At the r2SCAN on HSE06 geometries level, interstitial Al in α-Al2O3 (R-3c) (charge 0, spin 1/2, about C3 symmetry, nucleus: O with 4 Al at 1.81 to 2.02 Å, 1.81 Å from the atom with the most spin, mean of 3 alike) (remark: the state is in doubt; the sign means little, as η is near 1) shows a ¹⁷O NQCC of -1.60 MHz.
According to r2SCAN on HSE06 geometries, an oxygen interstitial (Oᵢ) in ferroelectric orthorhombic hafnium oxide (charge +1, spin 1/2, about C1 symmetry, nucleus: O with 1 O at 1.32 Å and 3 Hf at 2.15 to 2.85 Å, part of the defect, 1.32 Å from the atom with the most spin) (remark: this charge is never the stable one; the electron may be partly the host's own) has a ¹⁷O NQCC of -14.6 MHz and an integrated spin magnetization in the atom's Voronoi volume of 0.314 electrons.
According to r2SCAN on HSE06 geometries, a vacancy–vacancy defect pair (V(O)–V(Zr)) in monoclinic zirconia (P2₁/c, no. 14) (charge -3, spin 1/2, on the O site with 3 Zr at a mean 2.09 Å, about C1 symmetry, nucleus: O with 4 Zr at 2.16 to 2.28 Å, 2.25 Å from the atom with the most spin) (remark: the sign means little, as η is near 1) has a ¹⁷O NQCC of -0.61 MHz.
At the r2SCAN on HSE06 geometries level, C on Si's site next to Ge on Si's site in α-quartz SiO2 (P3221) (charge +1, spin 1/2, about C1 symmetry, nucleus: O with 2 Si at 1.60 to 1.62 Å, 2.57 Å from the atom with the most spin) shows a ¹⁷O NQCC of -4.89 MHz and an integrated spin magnetization in the atom's Voronoi volume of 0.067 electrons.